electron-induced dipolar dissociation of gaseous SiBr₃I into I⁻ and SiBr₃⁺
functional: CCSD(T)//ωB97X-D3(BJ)
remark: not checked against measurements
reaction threshold energy from thermochemistry at 0 K: 7.56 eV

gas-phase dissociative ionization e⁻ + GaMe2(OH2) → GaMe2⁺ + H2O + 2 e⁻
functional: B2GP-PLYP-D3(BJ)//ωB97X-D3(BJ)
remark: not checked against measurements
reaction threshold energy from thermochemistry at 0 K: 6.16 eV

gas-phase dissociative electron attachment e⁻ + Rh(EtCp)(C2H4) → Rh(C2H4)⁻ + EtCp
functional: B2GP-PLYP-D3(BJ)//ωB97X-D3(BJ)
remark: not checked against measurements
reaction threshold energy from thermochemistry at 0 K: 3.30 eV

gas-phase ion-pair formation e⁻ + CoMe → Co⁺ + CH3⁻ + e⁻
functional: PBE0-D3(BJ)//ωB97X-D3(BJ)
remark: not checked against measurements; the double hybrid and the other functionals disagree
reaction threshold energy from thermochemistry at 0 K: 10.04 eV

the gas-phase dissociative ionization e⁻ + MnMe(CO) → MnMe + CO⁺ + 2 e⁻
functional: PBE0-D3(BJ)//ωB97X-D3(BJ)
remark: not checked against measurements; a structure keeps a stray imaginary mode; a ground state's spin is unsure
reaction threshold energy from thermochemistry at 0 K: 14.90 eV

gas-phase dissociative electron attachment e⁻ + TaCl4(OSiMe3) → TaCl3(OSiMe3) + Cl⁻
functional: r2SCAN-D4//ωB97X-D3(BJ)
remark: not checked against measurements
reaction threshold energy from thermochemistry at 0 K: 0.53 eV

gas-phase ion-pair formation e⁻ + AsH(vinyl) → As(vinyl)⁺ + H⁻ + e⁻
functional: r2SCAN-D4//ωB97X-D3(BJ)
remark: not checked against measurements
reaction threshold energy from thermochemistry at 0 K: 10.61 eV

gas-phase ion-pair formation e⁻ + Ir(NMe2)3 → Ir(NMe2)2⁺ + NMe2⁻ + e⁻
functional: B2GP-PLYP-D3(BJ)//ωB97X-D3(BJ)
remark: not checked against measurements; a ground state's spin is unsure
reaction threshold energy from thermochemistry at 0 K: 9.84 eV

gas-phase dissociative electron attachment e⁻ + SeCl(NHMe) → SeCl⁻ + NHMe
functional: PBE0-D3(BJ)//ωB97X-D3(BJ)
remark: not checked against measurements
reaction threshold energy from thermochemistry at 0 K: 0.11 eV

fragmentation of gaseous CF₂CFCF₂ into C₂F₃ and CF₂⁻ upon electron capture, parent molecule: pentafluoroallyl radical
functional: CCSD(T)//ωB97X-D3(BJ)
remark: not checked against measurements
reaction threshold energy from thermochemistry at 0 K: 3.01 eV

O⁻ formation via the gas-phase ion-pair process WO + e → O⁻ + W⁺ + e
functional: r2SCAN-D4//ωB97X-D3(BJ)
remark: not checked against measurements; includes a large, rough spin-orbit shift; a ground state's spin is unsure
reaction threshold energy from thermochemistry at 0 K: 13.36 eV

the gas-phase dissociative ionization e⁻ + NiCpF → NiF + Cp⁺ + 2 e⁻
functional: r2SCAN-D4//ωB97X-D3(BJ)
remark: not checked against measurements; an electronic state is unsure
reaction threshold energy from thermochemistry at 0 K: 12.10 eV

gas-phase dissociative ionization e⁻ + GeMe2F → GeMeF + CH3⁺ + 2 e⁻
functional: CCSD(T)//ωB97X-D3(BJ)
remark: not checked against measurements
reaction threshold energy from thermochemistry at 0 K: 11.43 eV

dissociative ionization of gaseous Sn(OH) to Sn + OH⁺ + 2 e⁻ by electron impact
functional: CCSD(T)//ωB97X-D3(BJ)
remark: not checked against measurements; an atom's spin-orbit lowering may be too small
reaction threshold energy from thermochemistry at 0 K: 16.64 eV

dissociative attachment of a free electron to AsF₂Cl (gas phase, products AsF₂⁻ and Cl)
functional: B2GP-PLYP-D3(BJ)//ωB97X-D3(BJ)
remark: not checked against measurements
reaction threshold energy from thermochemistry at 0 K: 2.33 eV

the gas-phase dissociative electron attachment e⁻ + MoCl3(NH2) → MoCl2(NH2) + Cl⁻
functional: B2GP-PLYP-D3(BJ)//ωB97X-D3(BJ)
remark: not checked against measurements
reaction threshold energy from thermochemistry at 0 K: -0.07 eV

dissociative attachment of a free electron to SiF₃I (gas phase, products SiF₂I⁻ and F)
functional: CCSD(T)//ωB97X-D3(BJ)
remark: not checked against measurements
reaction threshold energy from thermochemistry at 0 K: 3.92 eV

H⁻ production by DEA to gas-phase AsH₂(NH₂) with AsH(NH₂) as the neutral fragment
functional: r2SCAN-D4//ωB97X-D3(BJ)
remark: not checked against measurements
reaction threshold energy from thermochemistry at 0 K: 2.11 eV

gas-phase dissociative electron attachment e⁻ + MoCpH2 → MoH2⁻ + Cp
functional: ωB97M-V//ωB97X-D3(BJ)
remark: not checked against measurements
reaction threshold energy from thermochemistry at 0 K: 2.48 eV

Cl⁻ production by DEA to gas-phase AlCl₂Br with AlClBr as the neutral fragment
functional: PBE0-D3(BJ)//ωB97X-D3(BJ)
remark: not checked against measurements
reaction threshold energy from thermochemistry at 0 K: 1.26 eV

gas-phase ion-pair formation e⁻ + AuMe → Au⁻ + CH3⁺ + e⁻
functional: ωB97M-V//ωB97X-D3(BJ)
remark: not checked against measurements
reaction threshold energy from thermochemistry at 0 K: 10.37 eV

gas-phase dissociative ionization e⁻ + AlHPh → AlPh + H⁺ + 2 e⁻
functional: B2GP-PLYP-D3(BJ)//ωB97X-D3(BJ)
remark: not checked against measurements
reaction threshold energy from thermochemistry at 0 K: 15.51 eV

electron-induced dipolar dissociation of gaseous AlFBr into F⁻ and AlBr⁺
functional: PBE0-D3(BJ)//ωB97X-D3(BJ)
remark: not checked against measurements
reaction threshold energy from thermochemistry at 0 K: 10.34 eV

gas-phase dissociative electron attachment e⁻ + GeMe3(NHtBu) → GeMe2(NHtBu)⁻ + CH3
functional: B2GP-PLYP-D3(BJ)//ωB97X-D3(BJ)
remark: not checked against measurements
reaction threshold energy from thermochemistry at 0 K: 1.98 eV